AlSc3O6 (Ia-3) by r2SCAN → mass per unit volume 3.87 g cm⁻³, decomposition energy (negative if stable) 62 meV/atom, E_coh per atom 6.93 eV atom⁻¹
SnAl5Ba5 (P-6m2) by r2SCAN → mass per unit volume 4.36 g cm⁻³, decomposition energy (negative if stable) -14 meV/atom, E_coh per atom 3.29 eV atom⁻¹, density of states at the Fermi energy 0.34 per eV per atom